{"compound": "Au2TiAl", "space_group": "Fm-3m", "method": "LAK", "remark": "not checked against measurements; the lattice has imaginary phonons at 295 K in one or more functionals", "total Fermi surface area, summed over both spins [Å⁻²]": 22.8, "⟨v_F⟩ [×10⁵ m/s]": 6.06, "DOS at E_F [states/(eV atom)]": 0.399}
{"compound": "amorphous In-Ga-Zn oxide (In:Ga:Zn = 4:1:1)", "system": "In atom (bonded to 6 O; 3.70 Å from the defect) at interstitial H (charge -1; as H on metal; nearest metals In at 1.8 Å, Zn at 2.1 Å, In at 2.6 Å, Zn at 2.8 Å and In at 3.0 Å)", "method": "r²SCAN", "remark": "such values missed their lab check, which had only other elements; a learned potential made the glass; usually not the lowest form at this charge", "¹¹⁵In NQCC (C_Q) [MHz]": -180, "η_Q": 0.49}
{"compound": "non-crystalline In–Ga–Zn oxide with [In]:[Ga]:[Zn] = 2:1:1", "system": "O atom (bonded to 3 In and 1 Zn at 2.05 to 2.24 Å), defect-free, quenched sample 2", "method": "LAK on r²SCAN geometries", "remark": "such values missed their lab check; a learned potential made the glass", "C_Q (e²qQ/h) of ¹⁷O [MHz]": -2.39}
{"compound": "Si(111), with one H on each top Si atom, after adsorbing 3.5 H per nm²", "system": "removal of one surface atom as SiH4(g), 1.15 nm² cell", "method": "rev-vdW-DF2//r²SCAN+rVV10", "remark": "not checked against measurements; a rebuilt layer, which a real surface needn't reach; an upper bound", "lowest-energy removal cost among the sites examined, any ligands taken off the surface [eV]": 1.17}
{"compound": "SiBr4 on an otherwise clean Co(0001) surface", "system": "coverage 1.19 per nm², reacted: split into SiBr (on Co) and 3 × Br (on Co), 3 Br-Si bonds opened", "method": "vdW-DF2", "remark": "the same calculation in r2SCAN+rVV10 missed its lab check; other products may be lower", "energy change on reactive adsorption of the gas-phase molecule (negative if exothermic) [eV]": -2.84}
{"compound": "water-solvated anion H3P2O7⁻", "system": "singlet, protonated at phosphoryl O ×3; ligand, in any protonation state: pyrophosphate", "method": "B3LYP-D4/C-PCM with 12 explicit outer waters", "remark": "a species often fell apart among outer waters", "average number of H-bonds donated to outer-shell waters": 3, "avg. no. of H-bonds accepted from outer H₂O": 8.3}
{"compound": "Ge", "space_group": "Fd-3m", "system": "Tl on Ge's site at the coherent twin boundary on (111), charge -1", "method": "PBEsol on rescaled r²SCAN geometries (VASP)", "remark": "not checked against measurements", "segregation energy at the site closest to the fault plane (negative = bound) [eV]": -0.024}
{"compound": "non-crystalline In–Ga–Zn oxide with [In]:[Ga]:[Zn] = 1:1:2", "system": "Zn atom (bonded to 4 O; 3.58 Å from the defect) at an O vacancy (charge 0; the missing O was bonded to 2 In and 2 Zn; nearest metals Zn at 1.7 Å, In at 1.8 Å, In at 2.5 Å, Zn at 2.6 Å and Zn at 3.5 Å)", "method": "LAK on r²SCAN geometries", "remark": "such values missed their lab check; a learned potential made the glass; the sign means little, as η is near 1", "⁶⁷Zn NMR quadrupolar coupling parameter C_Q [MHz]": 20.6}
{"compound": "Ce-doped β-Ga2O3 (C2/m, 4.17% of Ga sites substituted, 1.6×10²¹ cm⁻³)", "system": "periodic array of neutral dopants, site beside 6 O, at the undoped r2SCAN lattice, site symmetry m, no spin-orbit coupling", "method": "HSE06 on r²SCAN geometries", "remark": "not checked against measurements; other states lie between the host-like edges", "computed energy gap between the highest occupied and lowest unoccupied bands of the doped cell on the k-point mesh [eV]": 0.577}
{"compound": "gas-phase ion-pair formation e⁻ + InCl(NMe3) → In(NMe3)⁺ + Cl⁻ + e⁻", "method": "CCSD(T)//ωB97X-D3(BJ)", "remark": "not checked against measurements", "0 K thermochemical threshold energy [eV]": 5.78}
{"compound": "bare, unpassivated (110) NiAl", "system": "Si atom (bonded to 2 Cl, and to 2 Ni of the surface) of intact adsorbed SiCl2, coverage 1.08 per nm²", "method": "r²SCAN ΔSCF on r²SCAN+rVV10 geometries", "remark": "not checked against measurements", "E_B(Si 2p3/2) + Φ(adsorbate-free surface) − E_B(Si 2p3/2 of Si bonded to 2 Cl in gas-phase SiCl2) [eV]": -3.89, "initial-state Si 2p3/2 CLS vs Si bonded to 2 Cl in SiCl2(g), after adding Φ of the adsorbate-free surface [eV]": 0.01, "screening contribution to the Si 2p3/2 binding energy shift with respect to Si bound to 2 Cl in gaseous SiCl2, with the work function of the adsorbate-free surface added [eV]": -3.90}
{"compound": "F on O's site in amorphous In-Ga oxide (In:Ga = 3:1)", "system": "at an O site originally bonded to Ga at 1.82 Å, In at 2.23 Å, In at 2.24 Å", "method": "HSE", "remark": "a learned potential made the glass; not checked against measurements; one site in one model", "transition level (+1/-1) below E_c [eV]": -1.49}
{"compound": "InGaZnO4", "space_group": "P2/m", "system": "N on O's site next to a vacancy of O, with its cations ordered, on the O site with 2 Ga + 2 Zn neighbours at a mean 2.03 Å and the O site with 3 In + 1 Zn neighbours at a mean 2.12 Å, net spin 0 μB at charge +3 and 1 μB at charge +2", "method": "HISS", "remark": "one charge is never the lowest (negative U); a lower electronic state was found; the pair isn't bound at some charges; such values missed their lab check", "lattice relaxation energy in charge state +3, starting from the relaxed structure of charge state +2 [eV]": 2.51}
{"compound": "W at the Σ13 (431)[-111] symmetric tilt grain boundary in bcc Mo", "system": "substituting for Mo 2.9 Å from the boundary plane, one solute atom per 1.01 nm²", "method": "r²SCAN", "remark": "this method missed its lab check", "segregation energy ΔE_seg from a bulk Mo substitutional site (negative if bound) [eV]": 0.03}
{"compound": "AlN", "space_group": "P63mc", "system": "wurtzite structure, in shear on (11-22) along [11-2-3], other stresses relaxed", "method": "GGA-PBEsol", "true (Cauchy) shear stress when sheared by 1.4% [GPa]": 1.75, "true (Cauchy) shear stress when sheared by 3.5% [GPa]": 4.26, "true (Cauchy) shear stress when sheared by 7% [GPa]": 8.01, "true (Cauchy) shear stress when sheared by 10.5% [GPa]": 10.8, "true (Cauchy) shear stress when sheared by 12.2% [GPa]": 11.5, "true (Cauchy) shear stress when sheared by 14% [GPa]": 11.7}
{"compound": "the reaction cyclo[CCHCH(O)CHCHCH]* → CHCCHCHCHCHO* on Ru(0001)", "method": "RPBE//rev-vdW-DF2", "E_a from the adsorbed reactant [eV]": 0.84}
{"compound": "the aqueous oxidation of the Ge-Ge bond of GeH2(GeH3)-GeH3 (a cluster model of germanium) by peracetic acid with HF", "system": "3 further explicit waters, etchant at 1 mol/L, its parts already together, one-step oxidation", "method": "PBE0-D3(BJ)/SMD//B3LYP-D4", "remark": "this method missed its lab check; B3LYP-D4 and ωB97M-V disagree, so the saddle may be misplaced; ωB97M-V's barriers for Ge and SiGe are far above those from measured etch rates", "largest free energy barrier at 25 °C measured from the reactants or any preceding minimum [kJ/mol]": 129.0, "log10 of the Eyring rate constant per bond (s⁻¹) at 25 °C and 1 M preassociated etchant": -9.8}
{"compound": "elementary step W(CO)6* + O* → W(CO)5* + CO2* on W(110)", "method": "optB88-vdW//rev-vdW-DF2", "remark": "the same calculation in rev-vdW-DF2 missed its lab check; a lower minimum lies just before the saddle; DFT didn't follow the whole path", "activation barrier with respect to the separately adsorbed reactants [eV]": 0.02}
{"compound": "a-SiOₓ (x = 1.75, Si40O70 model)", "system": "reaction Si-Si + HF → Si-F + H-Si of one molecule with one Si-Si bond, at one 2.29 Å bond picked for a low transition state, with the attacked Si bonded to 3 O and 1 Si, and the leaving Si to 3 O and 1 Si at angles of 100°, 109° and 120° to the bond", "method": "r²SCAN+rVV10", "remark": "barely checked against measurements; the glass is a bond-switching model; other bonds change too; probably about 0.2 eV too low, to judge by coupled cluster on molecules", "E_TS (vs. free gas + empty glass) [eV]": 1.10, "reaction barrier measured from the molecule's most stable state beside the bond [eV]": 1.02}
{"compound": "O-vacancy defect near the interface of an amorphous SiO2 film on amorphous InGaZnO4", "system": "2.2 Å into the amorphous InGaZnO4 from interface 2, total charge 0, reaction: the O vacancy + H2 → 2 H on its cations", "method": "HISS", "remark": "one path at one site in one model; not checked against measurements", "E_a (forward) [eV]": 0.92}
{"compound": "gas-phase dissociative electron attachment e⁻ + Ru(allyl)Cl(CO) → Ru(allyl)(CO) + Cl⁻", "method": "ωB97M-V//ωB97X-D3(BJ)", "remark": "not checked against measurements", "0 K thermochemical threshold energy [eV]": 0.31}
{"compound": "gaseous Al(C5Me5)Me⁻", "system": "singlet, rearranged, anion of: methyl(pentamethylcyclopentadienyl)aluminium", "method": "ωB97X-D3(BJ)", "zero-point energy correction [eV]": 6.951}
{"compound": "hafnium dioxide", "space_group": "Pca2_1, orthorhombic", "system": "Hf vacancy adjacent to an O vacancy, in its lowest form at each charge", "method": "r²SCAN", "remark": "the supercell may bias an open shell's anisotropy; not checked against measurements", "lowest eigenvalue of the elastic dipole tensor in charge state -3, with the Fermi level at the VBM (positive for lattice expansion) [eV]": 2.3, "intermediate principal component of the defect elastic dipole in charge state -3, Fermi energy at the valence-band maximum, positive for a defect that expands the host [eV]": 12.4, "P_max(q = -3, E_F = E_VBM), largest eigenvalue of the elastic dipole tensor (positive = expansion) [eV]": 14.5}
{"compound": "Si substituting for Al at the metastable Σ5 (310)[001] symmetric tilt grain boundary in θ-CuAl2", "system": "one solute atom per 0.91 nm²", "method": "GGA-PBEsol", "remark": "not checked against measurements", "change in ideal work of separation per segregant atom, Rice-Wang thermodynamic model, segregant at its most favourable site on either fracture surface (negative if embrittling) [eV]": -0.10}